Relaxed structures from a DFT study of In on Au's site at the 1/2⟨110⟩ 60° dislocation in Au (Fm-3m)

They can include metastable forms and reference structures, such as a clean host or a free molecule. Learned potentials proposed many of the starting structures, and made any amorphous part.

The defect in the dipole's cell (Au629In), relaxed in PBEsol with the first 429 atoms held:
630
Lattice="43.9403 0 -0.7218 1.2405 28.2963 0.7132 0 0 8.6613" pbc="T T T"
Au 36.045 0.956 -0.277
Au 20.598 1.246 -0.286
Au 27.482 3.318 -0.309
Au 32.586 3.256 -0.284
Au 22.343 3.484 -0.265
Au 42.462 10.467 -0.264
Au 44.093 12.923 -0.321
Au 37.706 3.279 -0.156
Au 29.203 5.614 -0.243
Au 34.266 5.583 -0.192
Au 24.117 5.735 -0.234
Au 30.933 7.942 -0.177
Au 25.957 8.037 -0.189
Au 40.888 8.031 -0.162
Au 37.557 10.347 -0.157
Au 39.202 12.779 -0.186
Au 40.848 15.215 -0.201
Au 42.473 17.647 -0.219
Au 41.219 1.049 -0.068
Au 39.33 5.637 -0.109
Au 35.922 7.942 -0.146
Au 42.842 3.41 -0.025
Au 3.418 10.666 0.269
Au 1.867 8.208 0.388
Au 1.799 15.387 0.369
Au 20.11 27.293 0.397
Au 40.818 26.998 0.543
Au 42.774 22.468 0.58
Au 0.494 5.775 0.713
Au 44.384 24.811 0.692
Au 2.457 1.239 0.805
Au 4.097 3.591 0.917
Au 7.662 1.351 1.085
Au 30.035 3.273 1.136
Au 18.012 1.334 1.193
Au 12.848 1.4 1.218
Au 35.143 3.259 1.212
Au 24.919 3.391 1.15
Au 19.751 3.582 1.217
Au 31.735 5.588 1.218
Au 26.666 5.664 1.198
Au 21.545 5.822 1.233
Au 5.761 5.899 1.224
Au 43.357 8.107 1.224
Au 40.011 10.398 1.245
Au 41.647 12.837 1.196
Au 43.294 15.285 1.17
Au 38.634 0.983 1.28
Au 9.334 3.659 1.262
Au 14.542 3.7 1.284
Au 36.798 5.597 1.295
Au 16.305 5.97 1.303
Au 33.429 7.931 1.283
Au 28.44 7.978 1.257
Au 38.409 7.977 1.301
Au 23.492 8.119 1.263
Au 18.646 8.322 1.307
Au 41.597 20.023 1.274
Au 43.805 1.14 1.448
Au 40.27 3.332 1.357
Au 41.872 5.698 1.374
Au 11.007 5.981 1.366
Au 9.122 8.33 1.445
Au 13.89 8.419 1.369
Au 20.42 10.669 1.357
Au 15.572 10.831 1.417
Au 10.721 10.801 1.496
Au 12.356 13.234 1.533
Au 17.24 13.196 1.471
Au 18.917 15.545 1.533
Au 4.005 22.616 1.545
Au 2.067 27.171 1.468
Au 5.866 10.718 1.619
Au 7.485 13.149 1.627
Au 9.132 15.587 1.625
Au 14.023 15.634 1.564
Au 10.79 18.008 1.618
Au 15.715 18.008 1.606
Au 7.477 20.34 1.625
Au 12.456 20.394 1.639
Au 9.081 22.722 1.625
Au 5.604 24.982 1.56
Au 7.237 27.334 1.633
Au 4.296 8.295 1.67
Au 4.246 15.476 1.737
Au 5.88 17.917 1.686
Au 2.531 20.204 1.712
Au 17.445 20.357 1.665
Au 14.144 22.739 1.703
Au 10.732 25.063 1.705
Au 0.971 10.565 1.813
Au 2.598 13.026 1.765
Au 0.98 17.745 1.847
Au 15.841 25.058 1.786
Au 12.407 27.382 1.825
Au 17.54 27.356 1.858
Au 41.772 24.726 1.986
Au 43.414 27.073 2.108
Au 1.488 3.501 2.22
Au 3.093 5.848 2.314
Au 5.052 1.319 2.366
Au 36.045 0.956 2.61
Au 20.598 1.246 2.601
Au 10.262 1.38 2.627
Au 27.482 3.318 2.578
Au 32.586 3.256 2.603
Au 22.343 3.484 2.622
Au 6.723 3.623 2.591
Au 29.203 5.614 2.644
Au 42.462 10.467 2.623
Au 44.093 12.923 2.566
Au 44.024 20.101 2.555
Au 15.429 1.388 2.66
Au 37.706 3.279 2.731
Au 11.938 3.695 2.737
Au 17.148 3.66 2.698
Au 34.266 5.583 2.695
Au 24.117 5.735 2.653
Au 18.942 5.908 2.709
Au 30.933 7.942 2.711
Au 35.922 7.942 2.741
Au 25.957 8.037 2.698
Au 40.888 8.031 2.725
Au 21.054 8.219 2.725
Au 37.557 10.347 2.73
Au 39.202 12.779 2.701
Au 40.848 15.215 2.687
Au 42.473 17.647 2.668
Au 41.219 1.049 2.819
Au 39.33 5.637 2.779
Au 8.383 5.939 2.796
Au 13.651 5.997 2.784
Au 11.514 8.386 2.846
Au 16.263 8.397 2.781
Au 22.843 10.556 2.78
Au 17.998 10.77 2.828
Au 42.842 3.41 2.863
Au 13.146 10.839 2.897
Au 19.678 13.114 2.891
Au 14.798 13.238 2.943
Au 1.439 22.538 2.922
Au 3.031 24.902 2.941
Au 6.713 8.3 2.967
Au 8.297 10.752 2.992
Au 9.92 13.196 3.019
Au 11.576 15.624 3.033
Au 16.472 15.608 2.99
Au 18.173 17.963 3.049
Au 6.548 22.679 3.028
Au 4.653 27.264 2.984
Au 5.044 13.1 3.134
Au 6.69 15.538 3.118
Au 8.333 17.971 3.086
Au 13.252 18.023 3.052
Au 4.998 20.283 3.091
Au 9.963 20.378 3.069
Au 14.952 20.387 3.098
Au 11.613 22.74 3.112
Au 8.168 25.039 3.072
Au 3.418 10.666 3.156
Au 3.428 17.845 3.199
Au 16.676 22.719 3.165
Au 18.393 25.019 3.232
Au 13.289 25.069 3.204
Au 9.827 27.364 3.191
Au 1.867 8.208 3.275
Au 1.799 15.387 3.256
Au 20.11 27.293 3.284
Au 14.975 27.384 3.3
Au 40.818 26.998 3.43
Au 42.774 22.468 3.467
Au 0.494 5.775 3.6
Au 44.384 24.811 3.579
Au 2.457 1.239 3.692
Au 4.097 3.591 3.804
Au 7.662 1.351 3.972
Au 30.035 3.273 4.023
Au 24.919 3.391 4.037
Au 18.012 1.334 4.08
Au 12.848 1.4 4.105
Au 35.143 3.259 4.099
Au 19.751 3.582 4.104
Au 9.334 3.659 4.149
Au 31.735 5.588 4.105
Au 26.666 5.664 4.085
Au 21.545 5.822 4.12
Au 5.761 5.899 4.111
Au 28.44 7.978 4.144
Au 43.357 8.107 4.111
Au 40.011 10.398 4.132
Au 41.647 12.837 4.083
Au 43.294 15.285 4.057
Au 38.634 0.983 4.167
Au 40.27 3.332 4.244
Au 14.542 3.7 4.171
Au 36.798 5.597 4.182
Au 16.305 5.97 4.191
Au 33.429 7.931 4.17
Au 38.409 7.977 4.188
Au 23.492 8.119 4.15
Au 18.646 8.322 4.194
Au 20.42 10.669 4.245
Au 41.597 20.023 4.161
Au 43.805 1.14 4.335
Au 41.872 5.698 4.261
Au 11.007 5.981 4.253
Au 9.122 8.33 4.332
Au 13.89 8.419 4.257
Au 15.572 10.831 4.304
Au 10.721 10.801 4.383
Au 12.356 13.234 4.42
Au 17.24 13.196 4.358
Au 18.917 15.545 4.42
Au 4.005 22.616 4.433
Au 5.604 24.982 4.447
Au 2.067 27.171 4.355
Au 5.866 10.718 4.506
Au 7.485 13.149 4.514
Au 9.132 15.587 4.512
Au 14.023 15.634 4.451
Au 10.79 18.008 4.505
Au 15.715 18.008 4.493
Au 7.477 20.34 4.512
Au 12.456 20.394 4.526
Au 9.081 22.722 4.512
Au 7.237 27.334 4.52
Au 4.296 8.295 4.557
Au 4.246 15.476 4.624
Au 5.88 17.917 4.573
Au 2.531 20.204 4.599
Au 17.445 20.357 4.552
Au 14.144 22.739 4.59
Au 10.732 25.063 4.592
Au 0.971 10.565 4.7
Au 2.598 13.026 4.652
Au 0.98 17.745 4.734
Au 15.841 25.058 4.673
Au 12.407 27.382 4.712
Au 17.54 27.356 4.746
Au 41.772 24.726 4.873
Au 43.414 27.073 4.996
Au 1.488 3.501 5.107
Au 3.093 5.848 5.201
Au 5.052 1.319 5.253
Au 44.024 20.101 5.442
Au 36.045 0.956 5.497
Au 20.598 1.246 5.488
Au 10.262 1.38 5.514
Au 15.429 1.388 5.547
Au 27.482 3.318 5.465
Au 32.586 3.256 5.49
Au 22.343 3.484 5.51
Au 6.723 3.623 5.478
Au 29.203 5.614 5.531
Au 24.117 5.735 5.54
Au 42.462 10.467 5.51
Au 44.093 12.923 5.453
Au 37.706 3.279 5.618
Au 11.938 3.695 5.624
Au 17.148 3.66 5.586
Au 34.266 5.583 5.582
Au 18.942 5.908 5.596
Au 30.933 7.942 5.598
Au 35.922 7.942 5.628
Au 25.957 8.037 5.586
Au 40.888 8.031 5.612
Au 21.054 8.219 5.612
Au 37.557 10.347 5.617
Au 39.202 12.779 5.588
Au 40.848 15.215 5.574
Au 42.473 17.647 5.555
Au 41.219 1.049 5.706
Au 39.33 5.637 5.666
Au 8.383 5.94 5.683
Au 13.651 5.997 5.671
Au 11.514 8.386 5.733
Au 16.263 8.397 5.668
Au 22.843 10.556 5.667
Au 17.998 10.77 5.715
Au 42.842 3.41 5.75
Au 13.145 10.839 5.784
Au 19.678 13.114 5.778
Au 14.798 13.238 5.83
Au 1.439 22.538 5.809
Au 3.031 24.902 5.828
Au 6.713 8.3 5.855
Au 8.297 10.752 5.879
Au 9.92 13.196 5.906
Au 11.576 15.624 5.92
Au 16.472 15.608 5.877
Au 13.252 18.023 5.939
Au 18.173 17.963 5.936
Au 6.548 22.679 5.916
Au 4.653 27.264 5.871
Au 3.418 10.666 6.043
Au 5.044 13.1 6.021
Au 6.69 15.538 6.005
Au 8.333 17.971 5.973
Au 4.998 20.283 5.978
Au 9.963 20.378 5.956
Au 14.952 20.387 5.985
Au 11.613 22.74 5.999
Au 8.168 25.039 5.959
Au 1.799 15.387 6.143
Au 3.428 17.845 6.086
Au 16.676 22.719 6.052
Au 18.393 25.019 6.119
Au 13.289 25.069 6.091
Au 9.827 27.364 6.078
Au 1.867 8.208 6.162
Au 20.11 27.293 6.171
Au 14.975 27.384 6.187
Au 40.818 26.998 6.317
Au 42.774 22.468 6.354
Au 0.494 5.775 6.487
Au 44.384 24.811 6.466
Au 2.457 1.239 6.579
Au 4.097 3.591 6.692
Au 7.662 1.351 6.859
Au 30.035 3.273 6.91
Au 24.919 3.391 6.925
Au 43.294 15.285 6.944
Au 18.012 1.334 6.968
Au 12.848 1.4 6.992
Au 35.143 3.259 6.987
Au 19.751 3.582 6.991
Au 9.334 3.659 7.037
Au 31.735 5.588 6.992
Au 26.666 5.664 6.973
Au 21.545 5.822 7.007
Au 5.761 5.899 6.998
Au 28.44 7.978 7.031
Au 23.492 8.119 7.038
Au 43.357 8.107 6.999
Au 40.011 10.398 7.019
Au 41.647 12.837 6.971
Au 41.597 20.023 7.048
Au 38.634 0.983 7.053
Au 40.27 3.332 7.131
Au 14.542 3.7 7.058
Au 36.798 5.597 7.069
Au 41.872 5.698 7.149
Au 11.007 5.981 7.14
Au 16.305 5.97 7.078
Au 33.429 7.931 7.057
Au 38.409 7.977 7.075
Au 18.646 8.322 7.081
Au 13.89 8.419 7.144
Au 20.42 10.669 7.131
Au 43.805 1.14 7.223
Au 9.122 8.33 7.219
Au 15.572 10.831 7.191
Au 17.24 13.196 7.245
Au 2.067 27.171 7.242
Au 10.721 10.801 7.27
Au 12.356 13.234 7.307
Au 18.917 15.545 7.307
Au 14.023 15.634 7.338
Au 4.005 22.616 7.32
Au 5.604 24.982 7.334
Au 4.296 8.295 7.444
Au 5.866 10.718 7.393
Au 7.485 13.149 7.402
Au 9.132 15.587 7.399
Au 10.79 18.008 7.392
Au 15.715 18.008 7.38
Au 7.477 20.34 7.399
Au 12.456 20.394 7.413
Au 17.445 20.357 7.439
Au 9.081 22.722 7.399
Au 7.237 27.334 7.407
Au 2.598 13.026 7.539
Au 4.246 15.476 7.511
Au 5.88 17.917 7.461
Au 2.531 20.204 7.486
Au 14.144 22.739 7.477
Au 10.732 25.063 7.479
Au 0.971 10.565 7.586
Au 0.98 17.745 7.621
Au 15.841 25.058 7.56
Au 12.407 27.382 7.599
Au 17.54 27.356 7.633
Au 41.772 24.726 7.76
Au 43.414 27.073 7.883
Au 1.488 3.502 7.994
Au 5.052 1.319 8.14
Au 3.093 5.848 8.088
Au 44.024 20.101 8.33
Au 10.262 1.38 8.401
Au 15.429 1.388 8.434
Au 6.723 3.623 8.365
Au 11.938 3.695 8.511
Au 17.148 3.66 8.472
Au 18.942 5.908 8.483
Au 21.054 8.219 8.499
Au 8.383 5.939 8.569
Au 13.651 5.997 8.558
Au 11.514 8.386 8.62
Au 16.263 8.397 8.555
Au 22.843 10.556 8.554
Au 17.998 10.77 8.602
Au 6.713 8.3 8.741
Au 13.146 10.839 8.671
Au 19.678 13.114 8.665
Au 14.798 13.238 8.717
Au 1.439 22.538 8.695
Au 3.031 24.902 8.715
Au 8.297 10.752 8.766
Au 9.92 13.196 8.793
Au 11.576 15.624 8.807
Au 16.472 15.608 8.764
Au 13.252 18.023 8.826
Au 18.173 17.963 8.823
Au 9.963 20.378 8.843
Au 6.548 22.679 8.802
Au 8.168 25.039 8.846
Au 4.653 27.264 8.757
Au 5.044 13.1 8.908
Au 6.69 15.538 8.892
Au 8.333 17.971 8.86
Au 4.998 20.283 8.865
Au 14.952 20.387 8.872
Au 11.613 22.74 8.886
Au 16.676 22.719 8.939
Au 3.428 17.845 8.973
Au 18.393 25.019 9.006
Au 13.289 25.069 8.977
Au 9.827 27.364 8.965
Au 14.975 27.384 9.074
Au 30.9 0.946 -0.379
Au 25.761 1.051 -0.357
Au 32.638 10.301 -0.128
Au 27.718 10.374 -0.126
Au 29.42 12.72 -0.067
Au 34.318 12.695 -0.106
Au 35.975 15.122 -0.091
Au 37.6 17.566 -0.063
Au 24.54 12.889 -0.036
Au 31.098 15.079 -0.018
Au 26.216 15.224 0.033
Au 32.757 17.475 0.026
Au 39.183 20.021 -0.031
Au 21.353 15.45 0.073
Au 27.898 17.571 0.096
Au 23.048 17.785 0.144
Au 34.391 19.933 0.079
In 29.627 19.953 0.146
Au 32.232 22.337 0.141
Au 37.488 22.38 0.121
Au 24.821 20.121 0.204
Au 19.925 20.303 0.225
Au 26.921 22.443 0.224
Au 33.941 24.633 0.184
Au 28.721 24.689 0.231
Au 21.758 22.607 0.273
Au 39.148 24.696 0.318
Au 23.528 24.86 0.306
Au 30.445 26.949 0.266
Au 35.613 26.943 0.291
Au 25.27 27.101 0.328
Au 33.467 0.943 1.093
Au 28.334 0.981 1.066
Au 23.182 1.145 1.119
Au 30.175 10.32 1.317
Au 35.101 10.312 1.308
Au 25.275 10.453 1.324
Au 36.761 12.731 1.304
Au 38.409 15.168 1.303
Au 40.028 17.6 1.315
Au 31.87 12.687 1.361
Au 26.977 12.795 1.392
Au 22.11 13.004 1.426
Au 33.539 15.083 1.393
Au 35.178 17.518 1.431
Au 28.655 15.138 1.452
Au 23.785 15.336 1.498
Au 30.33 17.487 1.51
Au 36.778 19.988 1.484
Au 25.471 17.67 1.568
Au 20.616 17.887 1.6
Au 32.012 19.898 1.558
Au 27.226 20.021 1.627
Au 34.864 22.34 1.556
Au 29.563 22.387 1.635
Au 31.334 24.635 1.642
Au 22.387 20.223 1.663
Au 40.109 22.42 1.679
Au 24.325 22.521 1.697
Au 19.211 22.675 1.725
Au 36.539 24.661 1.655
Au 26.115 24.768 1.715
Au 33.027 26.928 1.703
Au 27.857 27.013 1.735
Au 20.952 24.952 1.776
Au 38.209 26.968 1.827
Au 22.686 27.202 1.809
Au 30.9 0.945 2.508
Au 25.76 1.053 2.529
Au 32.639 10.299 2.758
Au 27.718 10.374 2.762
Au 29.421 12.723 2.82
Au 34.319 12.694 2.781
Au 35.976 15.121 2.796
Au 37.601 17.566 2.824
Au 24.541 12.892 2.851
Au 31.1 15.078 2.873
Au 26.219 15.229 2.921
Au 32.757 17.475 2.918
Au 39.185 20.021 2.854
Au 21.354 15.45 2.961
Au 27.898 17.569 2.986
Au 23.049 17.787 3.031
Au 29.629 19.947 3.036
Au 34.392 19.932 2.97
Au 32.23 22.332 3.031
Au 37.489 22.38 3.007
Au 24.818 20.125 3.097
Au 19.923 20.302 3.111
Au 26.918 22.441 3.111
Au 33.937 24.631 3.072
Au 28.712 24.694 3.124
Au 21.756 22.607 3.16
Au 39.148 24.696 3.205
Au 23.526 24.862 3.192
Au 30.443 26.947 3.152
Au 35.611 26.942 3.178
Au 25.269 27.103 3.215
Au 33.467 0.942 3.98
Au 28.334 0.98 3.953
Au 23.181 1.145 4.007
Au 30.174 10.322 4.204
Au 35.101 10.311 4.195
Au 25.275 10.453 4.211
Au 31.872 12.681 4.248
Au 36.761 12.731 4.191
Au 38.409 15.168 4.191
Au 40.029 17.6 4.202
Au 26.977 12.796 4.279
Au 22.11 13.005 4.313
Au 28.657 15.139 4.339
Au 33.542 15.081 4.28
Au 35.181 17.516 4.317
Au 23.787 15.339 4.385
Au 30.327 17.5 4.394
Au 32.01 19.904 4.444
Au 36.785 19.988 4.37
Au 34.871 22.342 4.443
Au 25.474 17.677 4.454
Au 20.617 17.887 4.487
Au 27.237 20.027 4.509
Au 29.557 22.378 4.513
Au 31.328 24.632 4.529
Au 36.54 24.662 4.541
Au 22.379 20.223 4.55
Au 40.11 22.42 4.566
Au 24.32 22.524 4.584
Au 19.21 22.675 4.613
Au 26.111 24.769 4.601
Au 33.024 26.926 4.59
Au 27.851 27.019 4.623
Au 20.953 24.952 4.663
Au 38.209 26.969 4.714
Au 22.686 27.202 4.697
Au 30.899 0.945 5.395
Au 25.76 1.052 5.418
Au 32.638 10.299 5.647
Au 27.718 10.374 5.648
Au 29.42 12.723 5.708
Au 34.319 12.693 5.669
Au 24.541 12.892 5.738
Au 35.976 15.121 5.684
Au 37.601 17.566 5.712
Au 39.185 20.022 5.744
Au 31.1 15.079 5.752
Au 26.219 15.23 5.807
Au 21.354 15.45 5.847
Au 32.757 17.478 5.799
Au 34.394 19.932 5.848
Au 27.899 17.569 5.867
Au 23.049 17.787 5.918
Au 29.629 19.945 5.921
Au 32.232 22.333 5.911
Au 37.49 22.38 5.895
Au 24.819 20.124 5.973
Au 19.923 20.303 6.001
Au 26.919 22.441 5.996
Au 21.757 22.607 6.048
Au 33.937 24.631 5.958
Au 28.712 24.693 6.002
Au 30.443 26.948 6.04
Au 39.148 24.696 6.092
Au 23.526 24.862 6.081
Au 35.611 26.942 6.065
Au 25.269 27.102 6.103
Au 28.333 0.981 6.84
Au 33.467 0.942 6.867
Au 23.182 1.144 6.894
Au 30.175 10.321 7.091
Au 35.101 10.311 7.082
Au 25.275 10.453 7.098
Au 31.87 12.687 7.135
Au 36.761 12.731 7.078
Au 38.409 15.168 7.078
Au 40.028 17.6 7.089
Au 26.977 12.795 7.166
Au 22.11 13.004 7.2
Au 28.654 15.137 7.227
Au 33.539 15.083 7.166
Au 35.179 17.517 7.204
Au 23.785 15.337 7.272
Au 30.331 17.482 7.274
Au 25.472 17.671 7.341
Au 32.016 19.901 7.328
Au 36.779 19.988 7.257
Au 34.866 22.34 7.329
Au 20.616 17.887 7.374
Au 27.229 20.022 7.393
Au 22.387 20.223 7.437
Au 29.572 22.386 7.392
Au 31.335 24.636 7.415
Au 36.539 24.661 7.428
Au 40.109 22.419 7.453
Au 24.325 22.52 7.471
Au 19.211 22.675 7.5
Au 26.115 24.767 7.488
Au 33.026 26.928 7.477
Au 27.857 27.012 7.51
Au 20.953 24.952 7.55
Au 38.209 26.968 7.601
Au 22.686 27.202 7.584
